Calculated properties

crystal; space group; case; functional; remark; result
Li1 Ni1 O1 S1; R3m, No. 160; -; PBE; -; volume 11.6 Å³/atom
Al2 Ca1 Si2; P3̄m1, No. 164; in the SrAl₂Si₂ lattice; PBE; -; density of states within about 0.2 eV of the Fermi level 0.110 states/eV per atom
ordered HfSe₀.₂₅S₁.₇₅; -; atomically thin sheet; PBE; doubtful; ionization potential 6.21 eV
Ge1 Nb3 Sn1 V3; Pmm2, No. 25; -; PET-OMat-S (machine-learned potential); -; formation energy -0.14 eV/atom